{"compound": "Sc₄Co₃Au", "space_group": "P4/mmm, tetragonal", "method": "DFT (r2SCAN)", "magnetization M [μ_B/atom]": 0.25}
{"compound": "magnesium boron nitride (Mg₃BN₃)", "space_group": "P4/mmm, tetragonal", "method": "GW (G₀W₀@r2SCAN)", "calculated E_g^dir [eV]": 2.10, "quasiparticle residue at the top of the valence band": 0.75, "CBM quasiparticle weight Z": 0.82}
{"compound": "Er₂CoGe₂", "space_group": "C2/m, monoclinic", "method": "DFT (r2SCAN)", "remark": "metallic, and in good metals electrons carry most of the heat", "bulk/shear modulus ratio": 1.57, "v_l [km s⁻¹]": 4.38, "transverse sound velocity [km s⁻¹]": 2.57, "average sound velocity [km s⁻¹]": 2.85, "Debye temperature θ_D [K]": 317, "amorphous limit of the lattice thermal conductivity [W m-1 K-1]": 0.74}
{"compound": "Sc₄RhInGa₂", "space_group": "R-3m, rhombohedral", "method": "DFT (r2SCAN)", "ħω_p [eV]": 3.58, "r.m.s. Fermi speed [×10⁵ m/s]": 4.56, "product of resistivity and mean free path [×10⁻¹⁶ Ω m²]": 18.6, "ω_p,min [eV]": 3.58, "max. plasma freq. [eV]": 3.59, "best-axis ρλ [×10⁻¹⁶ Ω m²]": 18.5}
{"compound": "Na₂AuF₆", "space_group": "P2₁/c, monoclinic", "method": "DFT (r2SCAN)", "magnetic moment on the gold atom [μ_B]": 0.39}
{"compound": "K₂BaSnSb₂", "space_group": "Pmc2₁, orthorhombic", "method": "r2SCAN+rVV10", "Sn–Sb nearest-neighbor distance [angstrom]": 2.89, "Ba–Sb nearest-neighbor distance [angstrom]": 3.40, "K–Sb nearest-neighbor distance [angstrom]": 3.46}
{"compound": "YCo2GeC", "space_group": "Cmcm", "method": "DFT (r2SCAN)", "d ln M/d ln V": 9.68, "bulk modulus [GPa]": 152}
{"compound": "CsKTlSb", "space_group": "Amm2", "method": "r2SCAN shifted to the HSE06 gap + spin-orbit coupling", "refractive index along the a axis at 589 nm": 3.42, "refractive index for 589 nm light polarised parallel to the b-axis": 2.42, "index of refraction for c-polarized light (589 nm)": 3.16}